| crystal | theory | equilibrium interface separation deq [Å] |
|---|---|---|
| WC-terminated ζ-Fe2N-type W2C(110) with a Ru(0001) overlayer | r²SCAN+rVV10 | 1.40 |
| Al2O3(0001) (corundum type) with a Ta(110) overlayer | r²SCAN+rVV10 | 2.11 |